{"formula": "GaLaInCa", "sg": "F-43m", "xc": "DFT-r2SCAN", "density of states within about 0.2 eV of the Fermi energy [states/eV per atom]": 0.639, "⟨vF⟩ [10⁵ m/s]": 5.608, "polarization-averaged intraband plasma energy [eV]": 4.725, "product of resistivity and electron mean free path, averaged over directions [10⁻¹⁶ Ω m²]": 14.47}